First-principles data

Crystal, Symmetry, Method, Result
ZrRu2Si2, I4/mmm, PBEsol, lowest optical phonon at the zone centre (negative if imaginary) 104.6 cm⁻¹; resistivity from phonons at 300 K (in the basal plane) 29.02 μΩ cm; resistivity from phonons at 300 K (along c) 15.69 μΩ cm; electron-phonon coupling constant λ 0.435; electrons' mean free path at 300 K 5.806 nm
CdZn3O4, P-4m2, PBEsol, elastic constant C33 160.8 GPa; elastic constant C44 43.74 GPa; Poisson's ratio (Hill average) 0.393; longitudinal speed of sound in a polycrystal 5.366 km/s; transverse speed of sound in a polycrystal 2.251 km/s; elastic Debye temperature 324.7 K